Calculated properties

borophosphosilicate glass with three B and two P to 14 Si (modelled as Si28B6P4O75), reaction Si-O + HCl → Si-Cl + H-O of one molecule with one Si-O bond, at one 1.62 Å bond picked for a low transition state, with the attacked Si bonded to 4 O, and the leaving O to 2 Si at an angle of 137° to the bond by r2SCAN+rVV10 (remark: barely checked against measurements; the glass is a bond-switching model; probably about 0.2 eV too low, to judge by coupled cluster on molecules; a higher saddle may lie on the way) -> reaction barrier measured from the free molecule and the empty glass 0.74 eV, E_act with respect to the molecule's most favorable state next to the bond 1.33 eV
amorphous Ga-Zn-O with Ga:Zn = 1:2, Ga atom (neighbours O at 1.79, 1.85, 1.86 and 1.90 Å; nearest metal Ga at 2.77 Å), no defects, quench #6 by LAK ΔSCF on r2SCAN geometries (remark: not checked against measurements; a learned potential made the glass) -> XPS chemical shift ΔEb of the Ga 2p level relative to its mean in the defect-free film -0.20 eV
interstitial O in amorphous In2O3, charge -1, with O bonded to In at 2.08 Å, In at 2.17 Å, In at 2.22 Å by DFT-r2SCAN (remark: a learned potential made the glass) -> net Bader charge of that oxygen atom -1.17 e
In-Ga-Zn oxide (amorphous, 3:1:2 metal atomic ratio), O atom (bonded to 3 In and 1 Zn; 3.41 Å from the defect) at an O vacancy (charge +2; the missing O was bonded to 1 In, 1 Ga and 1 Zn; nearest metals Zn at 1.8 Å, Ga at 2.0 Å, In at 2.6 Å, In at 3.3 Å and In at 3.4 Å) by DFT-r2SCAN (remark: such values missed their lab check; a learned potential made the glass; the structure isn't a minimum in HSE06) -> ¹⁷O QCC (C_Q) 4.07 MHz, quadrupolar asymmetry 0.45
fluorinated m-HfO2(001) with a bridging-F coverage of 7.6 nm⁻², subsequently modified by exchanging O for 2 F at 0.9 nm⁻², recoil ejection of HfF from the surface, 27.05 eV recoil along the outward surface normal applied to HfF as a unit, bridging ligands included, 5 Hf-O, 1 Hf-F and 1 F-Hf surface bonds, Hf 2.23 Å beneath the topmost atom, 1.06 nm² supercell, T = 0 K, single MD trajectory, fragment taken as the kicked atoms with any ligands carried along, less any that detached by r2SCAN molecular dynamics -> inward force on the departing fragment at 217.55 fs 0.17 eV/Å, inward force on the departing fragment at 243.5 fs -0.04 eV/Å, inward force on the departing fragment at 268.82 fs -0.57 eV/Å
clean MgO(100), ordered monolayer of the carboxylic acid C13H26O2 (R-COOH → RCOO* + H*, R = dodecyl, H* on a surface anion), surface density 3.79 molecules per nm², 1 in each cell by BEEF-vdW on rev-vdW-DF2 geometries (remark: this kind of calculation missed its lab check; such changes were mostly too negative) -> ΔΦ (vacuum level shift, no band bending) 0.95 eV
amorphous In-Zn-O with In:Zn = 1:2, Zn atom (bonded to 4 O at 1.95 to 2.01 Å), no defects, quench #5 by LAK on r2SCAN geometries (remark: such values missed their lab check; a learned potential made the glass) -> nuclear quadrupole coupling constant C_Q of ⁶⁷Zn 7.3 MHz
gaseous InH2Ph, name: dihydrido(phenyl)indium by G0W0@ωB97X-D3(BJ)//ωB97X-D3(BJ) (remark: not checked against measurements) -> ionization energy of occupied level 14, counted from the highest, degenerate levels grouped 23.7 eV, ionization energy of occupied level 15, counted from the highest, degenerate levels grouped 23.8 eV, ionization energy of occupied level 16, counted from the highest, degenerate levels grouped 24.3 eV, ionization energy of occupied level 17, counted from the highest, degenerate levels grouped 24.4 eV, ionization energy of occupied level 18, counted from the highest, degenerate levels grouped 24.4 eV, ionization energy of occupied level 19, counted from the highest, degenerate levels grouped 26.2 eV
C2H6 adsorbed on Al-terminated Ni2Al3(10-11) by rev-vdW-DF2 (remark: this method missed its lab check) -> Ead (negative = bound) -0.22 eV, energy of formation from CH4(g) and H2(g) 0.49 eV
zirconium trialuminide (Al3Zr) (space group I4/mmm), freestanding 2 nm (101) film, D023, 41 atomic planes, Al on top and bottom, termination cut 0.49 Å over the next Al layer, 300 K, j ∥ [010] by RPBE on rescaled r2SCAN geometries (remark: not checked against measurements) -> Sharvin conductance per unit width with EF shifted by -0.2 eV 9.17 G₀/nm, Sharvin conductance per unit width with EF shifted by -0.1 eV 10.1 G₀/nm, Sharvin conductance per unit width with EF shifted by +0.1 eV 8.65 G₀/nm, Sharvin conductance per unit width with EF shifted by +0.2 eV 8.08 G₀/nm
O interstitial at the SiO2/Si0.5Ge0.5(001) interface (Si0.5Ge0.5 strained to Si), Si0.5Ge0.5, 0.8 Å from interface 2, bonding to Si: 2 at charge 0, 2 at charge -2 by DFT-HSE06 (remark: one site in one model; a metastable level; the defect moves or rebonds away from this site; its depth differs with its charge; this method missed its lab check) -> optical (vertical) defect level for charge -1 → -2, referenced to the valence band edge of Si0.5Ge0.5 0.93 eV, E_relax after vertical transition (-1 → -2) 0.23 eV, optical (vertical) defect level for charge -2 → -1, referenced to the valence band edge of Si0.5Ge0.5 0.45 eV, E_relax after vertical transition (-2 → -1) 0.26 eV, mass-weighted distortion ΔQ (-1/-2) 3.7 amu^½ Å
HF-dosed fluorinated α-Al2O3(0001), 15.3 bridging F/nm² before dosing and 5.8 HF/nm² adsorbed, lateral cell area of 1.37 nm² by r2SCAN+rVV10 (remark: a rebuilt layer, which a real surface needn't reach; from a provisional projection) -> F-Al ICOHP (avg.), added F attached to 1 Al -6.71 eV, average covalent bond order ICOBI between F and Al for newly added F bonded to 1 Al 0.50
gas-phase abstraction Ru(cymene)(chd) + OH → Ru(cyclo[C(CH(CH2)(CH3))CHCHC(CH3)CHCH])(chd) + H2O, chd: 1,3-cyclohexadiene, cymene: p-cymene by ωB97X-D3(BJ) -> reaction entropy ΔSr (298 K, 1 bar) 14.5 J/(mol K), ZPE contribution to the enthalpy of reaction -6.0 kJ mol⁻¹
a-SiO2 (4.1 OH/nm²), reaction O-H* + Si2Cl6 → O-SiCl3* + SiHCl3 (first ligand exchange; SiCl3 = trichlorosilyl), periodic cell with a 1.45 nm² cross section by rev-vdW-DF2//r2SCAN+rVV10 (remark: not checked against measurements; one patch of a glass that a learned potential made) -> binding energy of the reactant to the surface (negative if bound) -0.68 eV, reaction energy from separated reactants to separated products -1.24 eV, E_rxn at the preferred site among those considered (non-interacting reactants to non-interacting products) -1.38 eV, energy change on going from infinitely separated reactants to surface-bound products, before any desorb -1.86 eV, gaseous product desorption energy 0.63 eV
SiH3N(CH3)2(ads) → SiH2N(CH3)2(ads) + H(ads) on Mo3Si(110) (Si termination, Br precoverage 7.4 nm⁻²), simulation cell of 1.35 nm² in the surface plane by harmonic transition-state theory on rev-vdW-DF2 (remark: this method missed its lab check on clean surfaces' barriers; getting through the layer probably has a higher barrier; may be too fast, as any rise to the separated fragments isn't counted) -> log10(kf/s⁻¹) at 200 °C 0.4, log10(kf/s⁻¹) at 300 °C 2.0, log10(kf/s⁻¹) at 400 °C 3.0, log₁₀ of the reaction probability per gas-surface collision at 300 °C, without blocking by the layer -10.9
abstraction reaction SnCl4 + GeH3 → SnCl3 + GeH3Cl in the gas phase by PBE0-D3(BJ)//ωB97X-D3(BJ) -> 298 K reaction enthalpy -65.7 kJ mol⁻¹
Pt2Si (space group I4/mmm), free-standing 0.45 nm diameter [100] nanowire, 4 atoms per repeat, as Pt2Si2 by RPBE on rescaled r2SCAN geometries (remark: this method missed its lab check on elements' work functions; counted from a Fermi level inside its gap) -> workfunction ϕ 4.94 eV
intact Si–O bond near the interface of monoclinic-phase HfO2(001) on amorphous SiO2, 0.6 Å into the amorphous SiO2 from interface 1, total charge 0, reaction: Si-O + a free H atom → Si• + H-O by RPBE + transition-state theory with a kT/h prefactor (remark: one path at one site in one model; the bonds that change differ from those named; not checked against measurements) -> log10 of the ZPE-corrected forward rate constant in s⁻¹ at 125 °C 3.6, log10 of the ZPE-corrected forward rate constant in s⁻¹ at 400 °C 7.6, log10 of the ZPE-corrected reverse rate constant in s⁻¹ at 125 °C 5.2, log10 of the ZPE-corrected reverse rate constant in s⁻¹ at 400 °C 8.6
a free-standing (010) film of 6 cation layers cut from polar orthorhombic (Pca21) HfO2, polar axis c, 2×1 cell, bare, doped with 2 Y for Hf and 1 O vacancy per 53 Å² cell, dopants in the outermost cation layer at the face with the higher vacuum level before doping by r2SCAN+rVV10 (remark: not checked against measurements) -> avg. effective CN of Y 5.0, average bond length d_avg at the Y site 2.197 Å, average Bader effective charge of Y 2.18 e, distance between the two closest Y atoms 3.53 Å, minimum distance between Y and the oxygen vacancy 2.08 Å, average change in bond vectors far from the dopants 0.01 Å
NiCp(NO) adsorbed on Ni-terminated δ-Ni2Si(100) (axes b < a < c) precovered with 7.6 H per nm², simulation cell of 1.05 nm² in the surface plane by optB88-vdW//rev-vdW-DF2 (remark: the same calculation in rev-vdW-DF2 missed its lab check on clean surfaces; the layer rearranges into a higher form than its reference, and a lower one may exist; an adsorbate's ring lies on the surface, and has nearly left its metal) -> E_ads − E_ads(clean surface), positive if weaker 0.46 eV
molybdenum disilicide (MoSi2) (space group I4/mmm), Rh dopant on a Mo site (Rh_Mo) by RPBE on r2SCAN geometries (remark: not checked against measurements; may not be converged with the cell's size) -> defect formation energy of dissolved Rh, chemical potentials fixed by bulk Rh and bulk Mo 1.01 eV
In-Ga-Zn oxide (amorphous, 1:4:1 metal atomic ratio), H atom (neighbours Ga at 1.57 Å (which has 3 O), Ga at 1.81 Å (4 O); nearest O at 2.25 and 2.31 Å) at interstitial H (charge -1; as H on metal; nearest metals Ga at 1.6 Å, Ga at 1.8 Å, Zn at 2.8 Å, Ga at 3.1 Å and In at 3.2 Å) by HSE06 on r2SCAN geometries (remark: such values missed their lab check, which had only other elements; a learned potential made the glass; usually not the lowest form at this charge) -> electric quadrupole coupling constant C_Q of the ²H nucleus 0.090 MHz, quadrupolar asymmetry 0.25
bare Co(0001) following hydrogen adsorption, 9.5 × 10¹⁴ cm⁻² H added, reaction 1/2 H2(g) → H(surface), lateral cell area of 0.63 nm² by RPBE//r2SCAN+rVV10 (remark: r2SCAN+rVV10 missed its lab check) -> integral reaction energy at this coverage, averaged from zero coverage -0.40 eV, mean reaction energy between 6.3 nm⁻² and this coverage -0.43 eV
(CH3)3CNH2* → (CH3)3CNH* + H* on Mo(110), 1.1 C6H5CH3 per nm² precoverage, simulation cell of 1.75 nm² in the surface plane by harmonic transition-state theory on rev-vdW-DF2 (remark: this method missed its lab check on clean surfaces' barriers; may be too fast, as any rise to the separated fragments isn't counted) -> log10(kf/s⁻¹) at 200 °C 7.8, log10(kf/s⁻¹) at 300 °C 8.6, log10(kf/s⁻¹) at 400 °C 9.3
the (11-21)[1-100] symmetric tilt grain boundary in hcp Ti, pulled along its normal at 0 K with the lateral lattice held, 36-site bicrystal 5.1 Å across at its narrowest with boundaries 13 Å apart, 520 eV cutoff, strain counted from the clean bicrystal's length, tension positive by RPBE (remark: a lower structure of the boundary may exist; the cell's two boundaries interact) -> normal stress at 0% strain 0.0 GPa, normal stress at 3% strain 4.2 GPa, normal stress at 6% strain 7.4 GPa, normal stress at 9% strain 10.1 GPa, normal stress at 12% strain 12.0 GPa, normal stress at 15% strain 13.5 GPa
ZnCl2(100) (δ polymorph), ligand transfer Cl* + Hacac → acac* + HCl, which hands acac to a top Zn atom (originally bonded to 4 Cl), lateral cell area of 1.82 nm² by ωB97M-V//r2SCAN+rVV10 (remark: r2SCAN+rVV10 missed its lab check on barriers; a lower path may exist) -> activation energy Ea, referenced to the adsorbed state 1.58 eV, saddle-point energy relative to the separated reactants 0.76 eV, transition-state energy relative to the adsorbed products 0.38 eV
a-Ga2O3, Ga atom (bonded to 4 O at 1.82 to 1.85 Å), no defects, quench #8 by LAK on r2SCAN geometries (remark: such values missed their lab check; a learned potential made the glass) -> ⁷¹Ga C_Q -12.1 MHz
niobium trialuminide (NbAl3) (space group I4/mmm), Cu diffusion via vacancies, substitutional on the Al site, paired with an Al vacancy, chemical potentials limited by the elemental phases or spontaneous vacancy formation, competing compounds neglected by optB86b-vdW on r2SCAN geometries (remark: the same calculation in r2SCAN missed its lab check; diffusion in real samples may be far faster) -> Ea for diffusion, equilibrium cv, Nb-rich 3.18 eV, Ea for diffusion, equilibrium cv, Al-rich 3.74 eV
clean Ge(001)-2×1, band of the Si-H stretch of SiH2 bonded to C and Ge (2 modes per cell) at the reacting site after the step SiH3CH3(g) → SiH2CH3* + H* (at the two atoms of one dimer (bare Ge and bare Ge)), 2.6 nm² cell by r2SCAN+rVV10 (remark: the product may have lower forms) -> intensity-weighted band center in the harmonic approximation 2185 cm-1, Morse-corrected vibrational frequency 2107 cm-1, harmonic wavenumber after deuteration (H → D) 1570 cm-1
amorphous In-Zn oxide (In:Zn = 2:1), O atom (bonded to 3 In; 3.72 Å from the defect) at interstitial H (charge -1; as H on metal; nearest metals Zn at 1.6 Å, Zn at 2.4 Å, In at 2.7 Å, In at 3.3 Å and In at 3.4 Å) by LAK on r2SCAN geometries (remark: such values missed their lab check; a learned potential made the glass; usually not the lowest form at this charge) -> ¹⁷O QCC (C_Q) 3.81 MHz
4H-silicon carbide (space group P63mc), S dopant on a C site complexed with a P dopant on a Si site (S_C–P_Si), lowest formation energy configuration for each q by DD-r2SCAN (remark: not checked against measurements) -> lowest principal value of the elastic dipole tensor for q = +1, EF = E_VBM (positive = expansive) 8.3 eV, intermediate principal double-force moment of the defect (elastic dipole, positive = expansive), charge +1, Fermi level at the top of the valence band 12.8 eV, P_max(q = +1, EF = E_VBM), largest eigenvalue of the elastic dipole tensor (positive = expansion) 21.7 eV
a Ge vacancy near the interface of Al2O3 on Ge(001), 3.3 Å into the Ge from interface 1, the upper (001) face of Ge against Al2O3, at a site bonded to 4 Ge by DFT-HSE06 (remark: one site in one model; includes a wider rearrangement of the stack; the defect moves or rebonds away from this site; its rebonding leaves an atom further out short of a bond; not converged with the cell's size; a charge may be bound only by the small cell; this method missed its lab check) -> trap energy ET − EV for the 0/-1 transition, referenced to the Ge valence band 0.39 eV, trap depth below the Ge conduction band, 0/-1 transition 0.28 eV, trap energy ET − EV for the 0/-1 transition, with respect to the a-Al2O3 valence band 2.67 eV, conduction band minimum of amorphous Al2O3 minus the (0/-1) charge transition level 2.77 eV